compound	symmetry	case	theory	remark	γ_surf [J/m²]
trigonal GeSiCSn (11-20) surface	P3m1	d_slab = 7.5 Å	DFT (LDA)	doubtful: it includes the strain energy of another functional's geometry	1.04
monoclinic SnHfO4 (010) surface	P21/m	d_slab = 5.2 Å	SevenNet-0+D3(BJ) (machine-learned potential)	-	1.80
monoclinic TiHf5C6 (100) surface	C2/m	d_slab = 9.7 Å	PET-MAD-S 1.6 (machine-learned potential)	-	3.75
rhombohedral AlScY2N4 (11-20) surface	R3m	d_slab = 6.6 Å	DFT-PBE	-	1.72